When a (001) slab of Bi2Ga4O9 (Pbam) (terminated by a half-occupied layer of Bi2O2, with 2 O beneath, from the bulk band edges) is calculated with r2SCAN meta-GGA, the EA is 1.96 eV.

When AmBr2F (Cm) is calculated with HSE06 hybrid DFT, the computed energy band gap of an isolated layer is 2.86 eV.

We ran HSE06 hybrid DFT on H at an interstitial site (H(i)) in Cu2Al2Se3S (C2) and found that its (+/-) charge transition level above the VBM is 0.95 eV and its (+/-) charge transition level below the CBM is 1.51 eV.

When a (10-10) slab of Ba5Cr5O14 (P-3m1) (Ba2CrO2-terminated, with O beneath) is calculated with r2SCAN meta-GGA, the Ba surface-atom displacement along the outward normal, referenced to the slab center is -0.10 Å and the Cr surface-atom displacement along the outward normal, referenced to the slab center is -0.28 Å.

When the (01-12) surface of Rb2SrCr2O8 (R-3m) (ending in O over Rb) is calculated with r2SCAN meta-GGA, the O surface-atom displacement along the outward normal, referenced to the slab center is -0.01 Å.

When a (010) slab of AgCrF7 (Pnma) (terminated by 2 F, with AgCrF3 beneath, from the bulk band edges) is calculated with r2SCAN meta-GGA, the EA is 7.63 eV.

When the (001) surface of CaAl2O4 (P21/c) (ending in 2 O over O) is calculated with r2SCAN meta-GGA, the E_surf is 1.69 J m⁻².

We ran r2SCAN meta-GGA on a (111) slab of ZrNi4Zn (F-43m) (Zn-terminated, with Ni beneath) and found that its workfunction is 4.73 eV.

We ran r2SCAN+rVV10 on the (0001) surface of CaAl6(SO4)4(OH)12 (R-3m) (ending in O (out of 4 O) over S, 3 O (out of 4 O) and 3 H) and found that its E_surf is 0.42 J m⁻².

We ran r2SCAN meta-GGA on a (001) slab of Sc5NiCu4 (P4/mmm) (Sc-terminated, with Ni beneath and, on the other side, Cu-terminated, with Sc, Cu, Sc and Cu beneath) and found that its surface energy averaged over both terminations is 1.65 J m⁻² and its average of the principal surface stresses (mean of both faces, tension positive) is 1.1 N/m.

We ran r2SCAN+rVV10 on a (110) slab of Al4Sb3As (P-43m) (Al-terminated, with 2 Sb beneath, from the bulk band edges) and found that its ionization energy is 5.19 eV.

We ran r2SCAN meta-GGA on Ru migration by the interstitial mechanism in ZrO2 (P21/c) (monoclinic, charge +4, unpaired electrons: 2) and found that its migration energy barrier along the [1 0 1] direction is 2.93 eV and its activation barrier for 3D migration (upper bound) is 3.06 eV.

We ran r2SCAN meta-GGA on a random solid solution of CdSi(As1−xPx)2 (x = 0.107) (I-42d) and found that its average Cd–As nearest-neighbor distance is 2.65 Å, its average Cd–P nearest-neighbor distance is 2.59 Å, its average Si–As nearest-neighbor distance is 2.36 Å and its average Si–P nearest-neighbor distance is 2.27 Å.

When pre-perovskite PbTiO3 (I4/m) is calculated with r2SCAN meta-GGA, the E_above_hull is 5 meV per atom, the crystal binding energy relative to isolated atoms is 5.74 eV/atom, the crystal density is 6.84 g/cm3 and the heat of formation with spin-orbit effects included is -2.480 eV/atom. In experiments on PbTiO3 (P4mm), the density is 7.72 g/cm³ (ceramic). In experiments on PbTiO3 (macedonite, P4mm), the formation enthalpy is -1198.7 kJ/mol (298.15 K).

When a (100) slab of CsPO2S (P-1) (O-terminated, with CsS beneath) is calculated with r2SCAN+rVV10, the O surface-atom displacement along the outward normal, referenced to the slab center is -0.05 Å.

When a neutral Se monovacancy (V(Se)) in chalcopyrite CuBSe2 (I-42d) (Se-rich limit) is calculated with r2SCAN meta-GGA, the E_form is 2.70 eV.

We ran HSE06 hybrid DFT on a (102) slab of BiCuS2 (Pnma) (S-terminated, with 2 Cu beneath, from the bulk band edges) and found that its ionization energy is 5.42 eV.

We ran HSE06 hybrid DFT on Cd on the Te site (Cd(Te)) in Mg3CdTe4 (P-43m) (remark: further charges may be stable) and found that its (4+/2+) charge transition level above the VBM is 0.07 eV, its (4+/2+) charge transition level below the CBM is 2.69 eV, its (2+/+) charge transition level above the VBM is 1.59 eV, its (2+/+) charge transition level below the CBM is 1.17 eV, its (+/0) charge transition level above the VBM is 1.62 eV and its (+/0) charge transition level below the CBM is 1.14 eV.

When N replacing S (N(S)) in ZrS2 (P6_3mc) (2a site at x = 0, y = 0, z = 0.12, growth conditions giving the lowest defect formation energy) is calculated with r2SCAN+rVV10 with HSE06 band edges (remark: further charges may be stable), the formation energy with the Fermi level at midgap is 1.26 eV.

We ran DD-RSH-CAM on a P monovacancy (V(P)) in GaP (remark: further charges may be stable) and found that its zero-phonon line energy E_ZPL for capture of a hole by the defect with charge 0 is 1.35 eV, its Franck–Condon shift for hole capture at charge 0 is 0.36 eV, its mean phonon energy of the q → q + 1 hole-capture transition with q = 0 is 20 meV, its lower limit on the Huang–Rhys factor for hole capture by a center of charge 0 is 17.8, its crossing-point barrier for nonradiative multiphonon hole capture by the center in charge state 0 is 0.67 eV and its emission peak energy for radiative hole capture in charge state 0 is 0.99 eV.

When N replacing O (N(O)) in Zr3SiO8 (I-42m) (Wyckoff position 8i (0.2, 0.2, 0.42), at the chemical potential limit that most favours the defect) is calculated with r2SCAN with HSE06 band edges, the energy of formation for net charge +3 with the electron chemical potential at the VBM is -2.58 eV, the energy of formation for net charge +2 with the electron chemical potential at the VBM is -1.20 eV, the energy of formation for net charge 0 with the electron chemical potential at the VBM is 2.35 eV and the energy of formation for net charge -1 with the electron chemical potential at the VBM is 4.24 eV.

When He hopping between interstitial positions in Mo is calculated with r2SCAN meta-GGA, the migration barrier for 3D percolation is 0.06 eV.

We ran HSE06 hybrid DFT on Y on Hf's site next to interstitial H in HfO2 (Pca21) and found that its binding energy E_b (Fermi level in the middle of the gap, > 0 is attractive) is 0.26 eV, its binding energy E_b (Fermi level at the conduction band minimum, > 0 is attractive) is 0.22 eV and its binding energy E_b (neutral pair from neutral constituents, > 0 is attractive) is 5.16 eV.

When H vacancy in C22H24N4O4Zn (P-1) (site 2i at 0.35 0.5 0.93, in equilibrium with the phases into which the crystal would decompose) is calculated with r2SCAN+rVV10 with HSE06 band edges, the formation energy with the Fermi level at midgap is 1.02 eV.